Computed values

tetragonal Ta3Be2 (P4/mbm) by PBEsol (remark: not checked against measurements) => ballistic conductance per unit area across the (001) plane 0.941 ×10¹⁵ S/m², ballistic conductance per unit area across the (100) plane 0.735 ×10¹⁵ S/m², ballistic conductance per unit area across the (110) plane 0.682 ×10¹⁵ S/m², ballistic conductance per unit area across the (101) plane 0.918 ×10¹⁵ S/m², ballistic conductance per unit area across the (111) plane 0.885 ×10¹⁵ S/m², orientation-averaged ballistic conductance per unit area 0.807 ×10¹⁵ S/m²
orthorhombic Sc5Re2C7 (Cmmm), r2SCAN-optimized geometry with lattice parameters c < a < b by r²SCAN with spin–orbit coupling => ballistic conductance per unit area across the (111) plane 0.285 ×10¹⁵ S/m²
trigonal LiYCu2P2 (P-3m1), crystal structure from r2SCAN by r2SCAN => ballistic conductance per unit area across the (0001) plane 0.0879 ×10¹⁵ S/m², ballistic conductance per unit area across the (10-10) plane 0.0817 ×10¹⁵ S/m², ballistic conductance per unit area across the (11-20) plane 0.0811 ×10¹⁵ S/m², ballistic conductance per unit area across the (10-11) plane 0.0810 ×10¹⁵ S/m²
L12 LaPb3, crystal structure from r2SCAN by r²SCAN with spin–orbit coupling => ballistic conductance per unit area across the (001) plane 0.584 ×10¹⁵ S/m², ballistic conductance per unit area across the (110) plane 0.572 ×10¹⁵ S/m², ballistic conductance per unit area across the (111) plane 0.566 ×10¹⁵ S/m²
orthorhombic Pd3Pb2Te2 (Pmmn), relaxed using the r2SCAN functional, a the shortest axis and b the longest by HSE06 => ballistic conductance per unit area across the (001) plane 0.154 ×10¹⁵ S/m², ballistic conductance per unit area across the (100) plane 0.231 ×10¹⁵ S/m², ballistic conductance per unit area across the (010) plane 0.226 ×10¹⁵ S/m², ballistic conductance per unit area across the (110) plane 0.234 ×10¹⁵ S/m², ballistic conductance per unit area across the (101) plane 0.204 ×10¹⁵ S/m², ballistic conductance per unit area across the (011) plane 0.202 ×10¹⁵ S/m²
NaCl-type SnSb, crystal structure from r2SCAN by LAK (remark: without dispersion, so weakly bound layers or chains may lie too far apart) => ballistic conductance per unit area across the (001) plane 0.640 ×10¹⁵ S/m², ballistic conductance per unit area across the (110) plane 0.742 ×10¹⁵ S/m², ballistic conductance per unit area across the (111) plane 0.797 ×10¹⁵ S/m²
orthorhombic HfP2 (Pnma), r2SCAN-optimized geometry with lattice parameters b < a < c by r2SCAN => ballistic conductance per unit area across the (111) plane 0.130 ×10¹⁵ S/m²
LaRhZn (Pnma), r2SCAN structure, axes b < a < c by PBEsol => ballistic conductance per unit area across the (001) plane 0.252 ×10¹⁵ S/m², ballistic conductance per unit area across the (100) plane 0.271 ×10¹⁵ S/m², ballistic conductance per unit area across the (010) plane 0.394 ×10¹⁵ S/m², ballistic conductance per unit area across the (110) plane 0.372 ×10¹⁵ S/m², ballistic conductance per unit area across the (101) plane 0.272 ×10¹⁵ S/m², ballistic conductance per unit area across the (011) plane 0.389 ×10¹⁵ S/m²
tetragonal Zr2Ni2In (P4/mbm), crystal structure from r2SCAN by HSE06 => ballistic conductance per unit area across the (001) plane 0.728 ×10¹⁵ S/m², ballistic conductance per unit area across the (100) plane 0.307 ×10¹⁵ S/m², ballistic conductance per unit area across the (110) plane 0.289 ×10¹⁵ S/m², ballistic conductance per unit area across the (101) plane 0.673 ×10¹⁵ S/m², ballistic conductance per unit area across the (111) plane 0.633 ×10¹⁵ S/m²
orthorhombic TaNiGe (Pnma), r2SCAN-optimized geometry with lattice parameters b < a < c by PBEsol => ballistic conductance per unit area across the (111) plane 0.376 ×10¹⁵ S/m²
MgCuSn (F-43m), r2SCAN structure by LAK => ballistic conductance per unit area across the (001) plane 0.702 ×10¹⁵ S/m², ballistic conductance per unit area across the (110) plane 0.685 ×10¹⁵ S/m², ballistic conductance per unit area across the (111) plane 0.713 ×10¹⁵ S/m²
tetragonal CaNiN (P42/mmc) by r2SCAN (remark: not checked against measurements) => ballistic conductance per unit area across the (001) plane 0.0654 ×10¹⁵ S/m², ballistic conductance per unit area across the (100) plane 0.604 ×10¹⁵ S/m², ballistic conductance per unit area across the (110) plane 0.736 ×10¹⁵ S/m², ballistic conductance per unit area across the (101) plane 0.541 ×10¹⁵ S/m², ballistic conductance per unit area across the (111) plane 0.695 ×10¹⁵ S/m², orientation-averaged ballistic conductance per unit area 0.537 ×10¹⁵ S/m²
orthorhombic Hf3As2 (Pnma), relaxed using the r2SCAN functional, b the shortest axis and a the longest by r2SCAN => ballistic conductance per unit area across the (001) plane 0.248 ×10¹⁵ S/m², ballistic conductance per unit area across the (100) plane 0.220 ×10¹⁵ S/m², ballistic conductance per unit area across the (010) plane 0.205 ×10¹⁵ S/m², ballistic conductance per unit area across the (110) plane 0.207 ×10¹⁵ S/m², ballistic conductance per unit area across the (101) plane 0.236 ×10¹⁵ S/m², ballistic conductance per unit area across the (011) plane 0.214 ×10¹⁵ S/m²
delta-Pd2Al3, crystal structure from r2SCAN by r2SCAN => ballistic conductance per unit area across the (0001) plane 0.433 ×10¹⁵ S/m², ballistic conductance per unit area across the (10-10) plane 0.551 ×10¹⁵ S/m², ballistic conductance per unit area across the (11-20) plane 0.543 ×10¹⁵ S/m², ballistic conductance per unit area across the (10-11) plane 0.523 ×10¹⁵ S/m²
orthorhombic ScPtGe (Pnma), r2SCAN-optimized geometry with lattice parameters b < a < c by LAK => ballistic conductance per unit area across the (001) plane 0.290 ×10¹⁵ S/m², ballistic conductance per unit area across the (100) plane 0.380 ×10¹⁵ S/m², ballistic conductance per unit area across the (010) plane 0.564 ×10¹⁵ S/m², ballistic conductance per unit area across the (110) plane 0.506 ×10¹⁵ S/m², ballistic conductance per unit area across the (101) plane 0.352 ×10¹⁵ S/m², ballistic conductance per unit area across the (011) plane 0.519 ×10¹⁵ S/m²
blue gold (AuIn2) by HSE06 (remark: not checked against measurements) => ballistic conductance per unit area across the (001) plane 0.679 ×10¹⁵ S/m², ballistic conductance per unit area across the (110) plane 0.676 ×10¹⁵ S/m², ballistic conductance per unit area across the (111) plane 0.701 ×10¹⁵ S/m², orientation-averaged ballistic conductance per unit area 0.685 ×10¹⁵ S/m²
orthorhombic MgNiGe (Pnma), r2SCAN-optimized geometry with lattice parameters b < a < c by r2SCAN => ballistic conductance per unit area across the (111) plane 0.590 ×10¹⁵ S/m²
cubic NaPd3O4 (Pm-3n), crystal structure from r2SCAN by HSE06 => ballistic conductance per unit area across the (001) plane 0.294 ×10¹⁵ S/m², ballistic conductance per unit area across the (110) plane 0.336 ×10¹⁵ S/m², ballistic conductance per unit area across the (111) plane 0.363 ×10¹⁵ S/m²
tetragonal Cr2B, crystal structure from r2SCAN by LAK (remark: the lattice has imaginary phonons at 295 K in one or more functionals) => ballistic conductance per unit area across the (001) plane 1.10 ×10¹⁵ S/m², ballistic conductance per unit area across the (100) plane 0.597 ×10¹⁵ S/m², ballistic conductance per unit area across the (110) plane 0.605 ×10¹⁵ S/m², ballistic conductance per unit area across the (101) plane 0.915 ×10¹⁵ S/m², ballistic conductance per unit area across the (111) plane 0.824 ×10¹⁵ S/m²
orthorhombic TaRuP (Pnma), r2SCAN-optimized geometry with lattice parameters b < a < c by PBEsol => ballistic conductance per unit area across the (111) plane 0.209 ×10¹⁵ S/m²
tetragonal CaZn2Al2 (I4/mmm), crystal structure from r2SCAN by PBEsol => ballistic conductance per unit area across the (001) plane 0.586 ×10¹⁵ S/m², ballistic conductance per unit area across the (100) plane 0.640 ×10¹⁵ S/m², ballistic conductance per unit area across the (110) plane 0.647 ×10¹⁵ S/m², ballistic conductance per unit area across the (101) plane 0.666 ×10¹⁵ S/m², ballistic conductance per unit area across the (111) plane 0.654 ×10¹⁵ S/m²
cubic LiRhAl2 (Fm-3m) by TASK (remark: not checked against measurements) => ballistic conductance per unit area across the (001) plane 0.896 ×10¹⁵ S/m², ballistic conductance per unit area across the (110) plane 0.886 ×10¹⁵ S/m², ballistic conductance per unit area across the (111) plane 0.900 ×10¹⁵ S/m², orientation-averaged ballistic conductance per unit area 0.895 ×10¹⁵ S/m²
CaAuIn2 (Cmcm), r2SCAN structure, axes a < c < b by r²SCAN with spin–orbit coupling => ballistic conductance per unit area across the (111) plane 0.383 ×10¹⁵ S/m²
L21 Au2ZrIn, crystal structure from r2SCAN by r2SCAN => ballistic conductance per unit area across the (001) plane 0.492 ×10¹⁵ S/m², ballistic conductance per unit area across the (110) plane 0.508 ×10¹⁵ S/m², ballistic conductance per unit area across the (111) plane 0.542 ×10¹⁵ S/m²